| crystal | case | method | result |
|---|---|---|---|
| alpha-antimony(III) telluride | Mo_Sb | r2SCAN+rVV10 | Bader charge of the Mo atom (defect charge 0) 0.89 e |
| trigonal yttrium oxyfluoride | Mo_Y | r²SCAN | Bader charge of the Mo atom (defect charge -3) 0.58 e |